Crystal & Space group & System & Method & Remark & Result \\
\hline
SrAuZnSi$_{2}$(1 0 0) surface & I$\bar{4}$m2 & film 8.5 angstroms in thickness & N12 & - & work function Φ 3.32 eV \\
Zr$_{2}$Pd$_{9}$Ge & P4/mmm & $\mathrm{Ti_{Zr}}$ defect, site fraction 1/4 & HSE12s & - & average DOS within approximately ±0.4 eV of the Fermi level 0.197 states/eV per atom \\
NaInP & C2/m & neutral P interstitial, 36-atom cell & r²SCAN & - & maximum host-atom displacement 1.456 angstrom \\
TaAg$_{4}$ & I4/m & - & r2SCAN-L & - & calculated bandgap energy 0.00 eV \\
TaW2MoP4 & P3m1 & Bi substituting for W (site 1 of 2), 1 in 8 & AM05 & doubtful: it includes the strain energy of another functional's geometry & substitution energy 5.38 eV \\
FrLiHgSe$_{2}$(1 0 0) surface & I$\bar{4}$m2 & film 6.6 angstroms in thickness & HSE06 & - & calculated minimum vertical band gap 1.782 eV \\
Ba$_{2}$MgSn$_{2}$ & C2/m & - & r²SCAN & - & enthalpy of formation -0.71 eV per atom \\
AcLaS$_{4}$ & - & (010)-oriented slab, thickness: approx. 8 Å, indexing: ordered cell & r²SCAN & - & calculated minimum vertical band gap 1.949 eV \\
Pd6Cu5Ge & - & (010) film, about 13 Å thick (on the ordered crystal's own axes), with Pt for the outermost Cu & GGA-PBEsol & - & average DOS within approximately ±0.2 eV of the Fermi level 0.544 states/eV per atom \\
alpha-uranium disilicide(1 0 0) surface & - & film 5.8 angstroms in thickness & optB86b-vdW & doubtful: it includes the strain energy of another functional's geometry & surface energy 2.02 J/m2 \\
In$_{5}$Ga$_{3}$As$_{3}$Sb$_{5}$ & Cm & $\mathrm{Te_{As}}$ defect (site 1 of 3), site fraction 1/6 & MS1 & - & calculated energy gap between occupied and unoccupied states 0.000 eV \\
Hf$_{2}$Co$_{6}$B & - & (111)-oriented slab, thickness: approx. 9 Å, indexing: ordered cell, substitution: Ni for outermost Co & PBEsol+DMFT & - & largest local d moment surviving at long times in the paramagnet 0.240 Bohr magnetons; largest equal-time local magnetic moment of any d shell 1.413 Bohr magnetons; QP mass enhancement 1.491 \\